First-principles data

Ti diffusion along the Σ5(310)[001] symmetric tilt GB in bcc W was studied in RPBE (remark: the same calculation in r2SCAN missed its lab check), where its ΔE for moving the solute from its most stable bulk W site to the segregation site (negative = downhill) equals 0.09 eV.
An O atom (bonded to 3 Ga; 3.71 Å from the defect) at interstitial H (charge +1; as a hydroxyl; nearest metals Ga at 2.3 Å, Ga at 2.4 Å, Ga at 2.6 Å, Zn at 2.6 Å and Ga at 3.1 Å) in a-GaZnO (Ga:Zn = 5:1) was studied in HSE06 on r2SCAN geometries (remark: such values missed their lab check; a learned potential made the glass), where its electric quadrupole coupling constant C_Q of the O-17 nucleus equals 5.56 MHz.
Solute Ag atoms in hafnium carbide HfC (#225) (rich limits set by the pure elements or spontaneous vacancies, ignoring other compounds) was studied in PBEsol on r2SCAN geometries (remark: the same calculation in r2SCAN missed its lab check; this route is in doubt), where its activation energy for Hf-vacancy-mediated diffusion at equilibrium under Hf-rich conditions, referenced to the most stable site equals 14.49 eV and its Q (V_Hf mechanism, equilibrium, C-rich, from the most stable site) equals 10.83 eV.
Within PBEsol, perovskite SrHfO3 with 2 substitutional Gd_Sr and 1 V_Sr in 8 formula units (lowest arrangement found, stress-free, space group Pm, pseudocubic axes a ≤ b ≤ c) (remark: not checked against measurements; includes local shifts around the defects) is found to have a mean Hf polar displacement ⟨u_a⟩ of 0.033 Å, a b component of the average Hf polar displacement of 0.000 Å, a mean Hf polar displacement along the c axis of 0.035 Å and a polarization P from ionic displacements and formal charges of 12.0 μC cm⁻².
Within rev-vdW-DF2, an ordered monolayer of the carboxylic acid C13H23F3O2 (R-COOH → RCOO* + H*, R = 12,12,12-trifluorododecyl, H* on a surface anion) on clean monoclinic HfO2(001) (2.53 molecules per nm², 2 per cell) (remark: this kind of calculation missed its lab check; such changes were mostly too negative; the surface may rebuild to a lower form; includes a rearrangement of the surface) is found to have a Φ_coated − Φ_uncoated (step in E_vac at zero band bending) of -0.64 eV.
The reaction Si-O + H2 → Si-H + H-O of one molecule with one Si-O bond in SiO2 (amorphous, low density) (at one 1.61 Å bond picked as typical, with the attacked Si bonded to 4 O, and the leaving O to 2 Si at an angle of 146° to the bond, at the transition state) was studied in r2SCAN+rVV10 (remark: the glass is a bond-switching model; the attacked bond doesn't fully break), where its imaginary frequency (rest of the glass fixed) equals 1000 cm⁻¹, its distance between the attacked Si and the leaving O equals 1.80 Å, its distance between the attacked Si and the attacking H of the molecule equals 1.63 Å, its H(attacking)–H(transferred) distance equals 1.18 Å and its O···H distance (leaving atom to transferred atom) equals 1.11 Å.
Within r2SCAN on r2SCAN+rVV10 geometries, a surface Si atom (bonded to 3 Si, and to N of the adsorbate; 1.4 Å below the adsorbate-free surface's top heavy atom) beside reacted HfCp(NMe2)3 (split into C9H17FHfN2 (with F from the slab, with no bond to the surface) and C2H6N (on Si)) on F-covered Si(100)-p(2×1) with all dimers doubly occupied (one F per dimer Si) (coverage 0.85 per nm²) (remark: other products may be lower; less sure, as electrons probably drifted into a level that the hole pulls down) is found to have a Si Bader charge (core-hole state, incl. hole charge) of -0.21 e.
the reaction SiH2F2* → SiH2F* + F* on Si-terminated ZrSi2(021) (axes c < a < b) was studied in harmonic transition-state theory on RPBE//rev-vdW-DF2 (remark: DFT didn't follow the whole path), where its log10 of the backward rate constant in site⁻¹ s⁻¹ at 300 °C and unit coverages equals 1.2 and its log10 of the probability of reaction per surface impingement from the gas at 300 °C equals -11.0.
Y-doped rocksalt AlN with 25% of the cation sites substituted (stress-free, one quasi-random Al36Y12N48 cell) was studied in r2SCAN (remark: the same calculation in r2SCAN+rVV10 missed its lab check), where its energy above the wurtzite phase equals 279.9 meV per formula unit.
Ta substituting for Co at the coincidence interface of Si-terminated CoSi2(111) with two sheets of graphene (one solute atom per 1.10 nm², matched at 3:7 surface cells, rotated by 10.9°, graphene strained by 0.1% and 0.1%) was studied in rev-vdW-DF2 (remark: not checked against measurements; an idealized interface, with no sites tried inside the graphene; a lower, rearranged form isn't counted), where its segregation energy from its most stable form, off the lattice sites beside an empty Co site, in bulk CoSi2 (negative if bound) (most stable site) equals -0.61 eV.
Within r2SCAN, the N interstitial (N(i)) in bixbyite In2O3 (net spin 0 μB at charge +3 and 1 μB at charge +2) (remark: a lower electronic state was found; from an extrapolated curve; such values missed their lab check) is found to have a relaxation energy in charge state +2, from the equilibrium geometry of charge state +3 of 2.46 eV.
CdTe (F-43m) with P replacing 3.12% of the Te atoms (4.5×10²⁰ cm⁻³) (periodic array of neutral dopants, at the undoped r2SCAN+rVV10 lattice, no spin-orbit coupling) was studied in TASK on r2SCAN geometries (remark: the same calculation in HSE06 missed its lab check), where its shift of the absorption edge to higher energy equals 0.203 eV, its m*_h,opt equals 0.635 m0 and its unscreened free-carrier plasma energy equals 0.990 eV.
Within B2GP-PLYP-D3(BJ)//ωB97X-D3(BJ), the gas-phase dissociative ionization e⁻ + LaPhCl2 → LaCl2 + Ph⁺ + 2 e⁻ (remark: not checked against measurements) is found to have a thermodynamic energy threshold E_thr at 0 K of 11.59 eV.
Cr at the Sn position (CrSn) in cassiterite (SnO2) (charge -1, spin 3/2, about D2h symmetry) was studied in r2SCAN on HSE06 geometries, where its N↑ − N↓ summed over all Cr atoms equals 2.83 electrons, its N↑ − N↓ summed over all O atoms equals 0.14 electrons and its N↑ − N↓ summed over all Sn atoms equals 0.03 electrons.
Within r2SCAN+rVV10, the reaction SbH3(g) → SbH2* + H* (dissociative adsorption) at the two atoms of one dimer (bare As and bare As) on c(4×4)β reconstruction of clean GaAs(001) (the dimer is the middle one of its block, 1.28 nm² cell) is found to have a zero-point energy correction to the activation energy from the adsorbed state of -0.04 eV, a ΔE_ZPE of the TS with respect to the separated reactants of -0.01 eV and a ZPE(adsorbed state before reaction) − ZPE(separated reactants) of 0.03 eV.
Within rev-vdW-DF2//r2SCAN+rVV10, SiH3(NiPr2) adsorbed on a bare Cu2O(111) slab (coverage 0.81 per nm², intact) (remark: not checked against measurements; at best metastable, as a reacted form is lower in r2SCAN+rVV10) is found to have an adsorption energy, defined as E(adsorbate/surface) − E(surface) − E(free adsorbate) of -1.14 eV.